Q: What does r²SCAN give for HfCoRuGa in F-43m?
A: The color coordinate L* is 74, the a* value is 5, the CIELAB yellow-blue coordinate b* is -2 and the metric chroma C*_ab is 6.

Q: What does r²SCAN give for Mo₆Nb₅Sc in Immm?
A: The ΔE_f is -0.03 eV atom⁻¹.

Q: What does r²SCAN give for Al₉Ca₅ in R-3m?
A: The Drude plasma energy ħΩ_p is 3.25 eV, the square root of the mean-square Fermi velocity is 4.48 ×10⁵ m/s, the figure of merit ρ_0λ is 22.4 ×10⁻¹⁶ Ω m², the lowest Drude plasma frequency is 1.83 eV, the largest principal value of ω_p is 3.76 eV and the ρ × λ (best axis) is 17.3 ×10⁻¹⁶ Ω m².

Q: What does r²SCAN give for Fr₂H₄Hg in Pnma?
A: The minimum Hg–H interatomic distance is 1.79 Å and the minimum Fr–H interatomic distance is 3.18 Å.

Task: estimate the r²SCAN result for AlCTaZr in P-6m2.
Answer: volume-normalised absorption cross-section of a small spherical particle in water over 400–700 nm 14 μm²/μm³ and volume-normalised absorption cross-section of a small spherical particle in water over 700–1350 nm 5.6 μm²/μm³

Q: What does r²SCAN+rVV10 give for Cl₆Cs₂LiRh in P-3m1?
A: The EFG V_zz (Cs) is 4.63 ×10²¹ V/m², the EFG asymmetry parameter η at the Cs site is 0.00, the magnitude of C_Q(Cs) is 0.384 MHz, the highest NQR transition frequency for Cs is 0.082 MHz, the EFG V_zz (Li) is 0.036 ×10²¹ V/m² and the EFG asymmetry parameter η at the Li site is 0.00.

Task: estimate the r²SCAN+rVV10 result for C4H6PtS6 in P21/c.
Answer: calculated E_gap 1.19 eV

Q: What does r²SCAN+rVV10 give for Cs2HgNp3S8 in R3m?
A: The minimum Np–S interatomic distance is 2.60 Å, the minimum Hg–S interatomic distance is 3.25 Å and the minimum Cs–S interatomic distance is 3.37 Å.

Q: What does r²SCAN give for TlAgRhF6 in P312?
A: The mean atoms-in-molecules (AIM) basin volume for Tl is 31.1 Å3, the mean atoms-in-molecules (AIM) basin volume for Ag is 20.5 Å3, the mean atoms-in-molecules (AIM) basin volume for Rh is 10.9 Å3 and the mean atoms-in-molecules (AIM) basin volume for F is 15.7 Å3.

Q: What does r²SCAN+U give for F₅Mn₆O₇ in P1?
A: The volume per atom is 11.0 Å³/atom.

Task: estimate the r²SCAN+rVV10 result for Cl₂IRb in R-3m.
Answer: volume per atom 32.0 Å³/atom

Q: What does r²SCAN give for ordered Na₀.₅Li₀.₅BeF₃ in C2/c?
A: The energy separation between the two highest valence bands is 0.00 eV.

Task: estimate the r²SCAN result for BaAg5Ga2 in Immm.
Answer: Fermi-level density of states 0.43 per eV per atom

Task: estimate the r²SCAN result for Fe₄Mn in I4/m.
Answer: volume scaling exponent of the magnetic moment 0.50 and bulk modulus of elasticity 149 GPa

Q: What does r²SCAN give for SrPtSn in P-62m?
A: The minimum Pt–Sn interatomic distance is 2.87 Å and the minimum Sr–Pt interatomic distance is 3.15 Å.

Task: estimate the r²SCAN+rVV10 result for BaFrNbS₄ in P2₁/m.
Answer: electron density-of-states effective mass 4.2 m_0, effective conduction band density of states (300 K) 2.1e+20 cm⁻³, energy separation between the two lowest conduction bands 0.00 eV, effective mass (holes) 1.6 m_0, m*_DOS,h 2.8 m_0 and 300 K effective density of valence-band states N_V 1.2e+20 cm⁻³